Calculated properties

CuInTe2 (space group I-42d) | r²SCAN+rVV10 | density ρ 6.03 g/cm^3 | energy relative to the most stable decomposition products -29 meV per atom | cohesive energy (E$_{coh}$) 3.26 eV atom⁻¹ [measured: density = 6.1 g/cm³ (chalcopyrite), cohesive energy = 2.78 eV per atom (heat of atomization)]
tetragonal potassium terbium telluride KTbTe$_4$ (space group #125) | r²SCAN | shear elastic modulus 18 GPa | elastic modulus (E) 45 GPa
ZrIr (space group Cmcm) | Eliashberg theory (on r²SCAN's linear response, with PBEsol's spin-orbit correction) | linear specific heat coefficient γ$_{el}$ (r2SCAN, incl. any SOC correction) 2.01 mJ/(mol K²) | anisotropic Migdal–Eliashberg critical temperature T$_c$ (r²SCAN, SOC-corrected where applicable) 0.0 K | λ 0.21 | superconducting critical temperature T$_c$ (isotropic Migdal–Eliashberg, r2SCAN, with any spin–orbit coupling correction) 0.0 K | λ⟨ω²⟩ (r2SCAN, with any SOC correction) 52 meV² | logarithmically averaged phonon energy ħω_log 11.9 meV
Rh2CoAl (space group Fm-3m), (331) surface | r²SCAN | surface energy per unit area 2.31 J/m2